Computed values

## melt-quenched amorphous Ta0.5Y0.5O2
r2SCAN with HSE06's shift results
remark: a learned potential made the glass
theoretical optical gap E_opt from Tauc extrapolation: 4.93 eV
index of refraction at 633 nm: 2.061